{"formula": "wurtzite GaN with Zn on 4.17% of the cation sites and Nb on 2.08% of the cation sites", "case": "stress-free, one quasi-random Ga45Zn2NbN48 cell", "xc": "PBEsol", "remark": "not checked against measurements", "longitudinal sound speed along c at open circuit [km/s]": 7.78}
{"formula": "sapphire (Al2O3)", "case": "Br_O, net magnetization 2 μB (q = +3), 1 μB (q = +2)", "xc": "r2SCAN", "remark": "one charge is never the lowest (negative U); the spin is unsure; one charge would lose its carrier to a band; from an extrapolated curve; such values missed their lab check", "relaxation energy (charge +3, from the geometry of charge +2) [eV]": 0.87, "Huang Rhys factor (charge +3, from the geometry of charge +2)": 16}
{"formula": "the reaction Al(N(CH3)2)3F* → Al(N(CH3)2)2F* + N(CH3)2* on Al-terminated Al3Ti(110)", "xc": "rev-vdW-DF2", "Al-N distance in the transition state (breaking bond) [Å]": 2.83, "magnitude of the transition state's imaginary frequency (rigid slab) [cm-1]": 86, "net Bader charge on the adsorbate in the transition state [e]": -1.60, "zero-point correction to the forward barrier [eV]": -0.07}
{"formula": "a Ga dangling bond (backed by three N) near the interface of Si3N4 on the polar faces of GaN", "case": "0.6 Å into the GaN from interface 1, the Ga face, (0001), of GaN against Si3N4, total charge 0, reaction: Ga-H + H′2 → Ga-H′ + HH′", "xc": "HISS", "remark": "one path at one site in one model; the H2 is bound to the site; not checked against measurements", "forward barrier [eV]": 0.72, "reverse barrier [eV]": 0.10, "reaction energy (final less initial state) [eV]": 0.62}
{"formula": "clean CoSi2(111) with the surface stacking sequence Si/Co/Si", "case": "surface Co atom (bonded to 7 Si, and to S of the adsorbate; 0.4 Å below the adsorbate-free surface's top heavy atom) beside reacted SF4 (split into FS (on Co and Si) and 3 × F (on Si)), 0.91 nm⁻² coverage", "xc": "RPBE ΔSCF on r2SCAN+rVV10 geometries", "remark": "its lab check passed, but had no case like this; other products may be lower", "core-level Co 2p3/2 binding-energy shift (relative to the substrate's own line) [eV]": 0.12}
{"formula": "structural model 2 of the SiO2 film on Si3N4", "case": "N atom (bonded to 3 Si at 1.73 to 1.77 Å; 3.2 Å from the defect's centre; 5.2 Å into the amorphous Si3N4 from the interface) at a Si dangling bond (backed by three N) (charge -1; 5.4 Å into the amorphous Si3N4 from the interface) in a stack", "xc": "HSE06", "remark": "one small model of the interface; the defect has rebonded away from its first site", "intrinsic-atomic-orbital (IAO) charge of N (ground state) [e]": -1.11}
{"formula": "zinc-blende BP", "case": "Sb_B, charge state +1, 1 unpaired electron", "xc": "PBEsol", "remark": "from a small supercell, whose images affect the defect strongly", "distance from Sb to P (the 4 nearest P) [Å]": 2.37, "stretching force constant between Sb and P (the 4 nearest P) [eV/Å²]": 13.8}
{"formula": "electron-impact cracking of C2H5 gas to CH3⁺ + CH2 + 2e⁻", "case": "parent molecule: ethyl radical", "xc": "B2GP-PLYP-D3(BJ)//ωB97X-D3(BJ)", "remark": "not checked against measurements", "thermochemical threshold energy at 0 K [eV]": 13.96}
{"formula": "diamond cubic Si", "sg": "Fd-3m", "case": "S on Si's site next to interstitial Cl, charge 0, spin 1/2, about Cs symmetry, nucleus: Si with 4 Si at 2.35 to 2.36 Å, 5.57 Å from the atom with the most spin", "xc": "HSE06", "net spin on the atom (in its Voronoi cell) [electrons]": 0.021, "net s spin on the atom (in its PAW sphere) [electrons]": 0.004, "net p spin on the atom (in its PAW sphere) [electrons]": 0.006}
{"formula": "amorphous In-Ga-Zn oxide (In:Ga:Zn = 1:2:1)", "case": "O atom (bonded to 1 In, 1 Ga and 2 Zn; to 1 Ga and 2 Zn without the defect; 3.78 Å from the defect) at an O vacancy holding one H (charge -1; as H on metal; the missing O was bonded to 1 In, 2 Ga and 1 Zn; nearest metals Zn at 1.8 Å, In at 2.2 Å, Ga at 2.4 Å, Ga at 3.1 Å and Zn at 3.4 Å)", "xc": "r2SCAN", "remark": "not checked against measurements; a learned potential made the glass; it may ionize in a larger cell; metals trap two of the electrons, and in HSE06 such forms are almost never as stable as charge +1; without the cell's charged background, about 0.2 eV higher per unit of positive charge; with the core hole its sign may differ", "initial-state O 1s binding-energy shift (relative to its element's mean in the defect-free film) [eV]": -0.04, "initial-state O 1s binding-energy shift (relative to the same atom without the defect) [eV]": 0.32}
{"formula": "CaRh2P2", "sg": "I4/mmm", "case": "r2SCAN structure", "xc": "LAK", "ballistic conductance per area (across the (001) plane) [×10¹⁵ S/m²]": 0.508, "ballistic conductance per area (across the (100) plane) [×10¹⁵ S/m²]": 0.307, "ballistic conductance per area (across the (110) plane) [×10¹⁵ S/m²]": 0.305, "ballistic conductance per area (across the (101) plane) [×10¹⁵ S/m²]": 0.339, "ballistic conductance per area (across the (111) plane) [×10¹⁵ S/m²]": 0.325}
{"formula": "SiH2CH3* on the Ni-terminated δ-Ni2Si(100) surface (axes b < a < c)", "xc": "r2SCAN+rVV10//rev-vdW-DF2", "remark": "the same calculation in rev-vdW-DF2 missed its lab check", "formation energy (against CH4(g), SiH4(g) and H2(g)) [eV]": -2.05}
{"formula": "pristine Ru(0001)", "case": "bis(2,4-dimethylpentadienyl)ruthenium adsorbed on a full inhibitor layer of butanethiol (bound by BuSH → C4H9S* + ½ H2; 5.7 per nm²), surface cell area 1.57 nm²", "xc": "r2SCAN+rVV10", "shortest distance from the molecule's H to an inhibitor's H [Å]": 2.20, "height of the precursor's Ru above the undisturbed layer's top heavy atom [Å]": 3.6, "net Bader charge of the adsorbed molecule [e]": 0.02}
{"formula": "ZnO (wurtzite), Be content 8.33% of cation sites", "case": "zero stress, single Zn44Be4O48 SQS, homogeneous polarization switching via the nonpolar h-BN-like phase", "xc": "HSE06 on r2SCAN+rVV10 geometries", "computed band gap (at the transition state) [eV]": 2.91}
{"formula": "surface reaction CNH* → CN* + H* on the Si-terminated PtSi(011) surface (axes b < a < c)", "xc": "RPBE//rev-vdW-DF2", "remark": "not checked against measurements", "reaction energy (each species adsorbed separately) [eV]": -1.17}
{"formula": "AlSb (aluminum antimonide)", "case": "W_Al", "xc": "r2SCAN+rVV10 with HSE06 band edges", "remark": "spin-orbit coupling matters here, and is left out; less sure for a partly filled d or f shell", "transition level above valence band (+1/0) [eV]": 0.95, "transition level below conduction band (+1/0) [eV]": 0.81, "transition level above valence band (0/-1) [eV]": 1.39, "transition level below conduction band (0/-1) [eV]": 0.37}
{"formula": "solid Y(C12H19N2)(C5H5)2 (C12H19N2 has SMILES CC(C)N=C([N-]C(C)C)C1=CC=CC1)", "case": "crystalline molecular solid, P21/c symmetry, primitive-cell Z = 4", "xc": "rev-vdW-DF2", "density [g/cm³]": 1.342, "lattice constant along the unique axis [Å]": 29.072}
{"formula": "bare W(110)", "case": "reaction Hf(OtBu)4 → C16H35HfO4* + H* (by C-H scission; Hf(OtBu)4 = tetrakis(tert-butoxo)hafnium) at a full inhibitor layer of 3-hexyne (bound by hexyne → C6H9* + ½ H2; 3.4 per nm²), less one molecule per cell,, 1.48 nm² cell", "xc": "r2SCAN+rVV10", "remark": "an unconfirmed saddle", "Bader charge of the reacting W atom at the transition state [e]": 0.19, "Bader charge of the reacting C atom at the transition state [e]": -0.30, "Bader charge of the reacting H atom at the transition state [e]": -0.11}
{"formula": "polar Pca2₁ phase of Hf0.5Zr0.5O2 doped with N on 6.25% of anion sites and compensated by vacancies on 3.12% of O sites", "case": "fully relaxed, single Hf16Zr16O58N4 SQS", "xc": "r2SCAN+rVV10", "remark": "not checked against measurements", "lattice constant a [Å]": 5.211, "lattice constant b [Å]": 5.065, "lattice constant c [Å]": 5.081}
{"formula": "C6H6 adsorbed on Rh(111) with a precoverage of 7.9 CO nm⁻²", "case": "supercell area of 1.01 nm²", "xc": "RPBE//rev-vdW-DF2", "remark": "the same calculation in rev-vdW-DF2 missed its lab check on clean surfaces", "adsorption energy (negative if bound) [eV]": 0.99}
{"formula": "rutile SnO2", "sg": "P42/mnm", "case": "Y on Sn's site, in its lowest form at each charge", "xc": "HSE06", "remark": "not checked against measurements", "change in formation energy at a hydrostatic volume change of -1.5% (charge -1, Fermi level at the valence band top) [meV]": 202, "change in formation energy at a hydrostatic volume change of +1.5% (charge -1, Fermi level at the valence band top) [meV]": -195, "change in formation energy at -2% biaxial strain in the (001) plane (charge -1, Fermi level at the valence band top) [meV]": 305, "change in formation energy at +2% biaxial strain in the (001) plane (charge -1, Fermi level at the valence band top) [meV]": -253, "change in formation energy at -1% strain under uniaxial stress along [100] (charge -1, Fermi level at the valence band top) [meV]": 32, "change in formation energy at +1% strain under uniaxial stress along [100] (charge -1, Fermi level at the valence band top) [meV]": -29}
{"formula": "gas-phase dissociative ionization e⁻ + AlMe2Et → AlMeEt⁺ + CH3 + 2 e⁻", "xc": "ωB97M-V//ωB97X-D3(BJ)", "remark": "not checked against measurements", "thermochemical threshold energy at 0 K [eV]": 9.57}
{"formula": "Si2H6/CoSi(100) with mixed Co/Si termination", "xc": "detailed balance with unit sticking on rev-vdW-DF2", "remark": "this method missed its lab check on binding energies; some starts fell apart, so it may be short-lived", "log10 of the desorption rate constant in s⁻¹ (200 °C)": -6.6, "log10 of the desorption rate constant in s⁻¹ (300 °C)": -2.5, "log10 of the desorption rate constant in s⁻¹ (400 °C)": 0.3}
{"formula": "half-monolayer (2×1) phase of O in triply coordinated sites on Mo(110)", "case": "intact adsorbed EtCOOH, 0.89 nm⁻² coverage", "xc": "r2SCAN on r2SCAN+rVV10 geometries", "work function with the adsorbate [eV]": 4.15}